{"formula": "monoclinic ZrO2", "sg": "P2_1/c", "case": "complex formed by F on the O site and Y on the Zr site, charge +1, spin 1/2, on the O site with 3 Zr at a mean 2.09 Å, about C1 symmetry, nucleus: Zr with 7 O at 2.07 to 2.19 Å, 2.16 Å from the atom with the most spin", "xc": "PBEsol on HSE06 geometries", "remark": "the isotropic part is numerically unsure by about 3 MHz; the isotropic part lacks core polarization", "isotropic component of the ⁹¹Zr hyperfine tensor [MHz]": 7.94}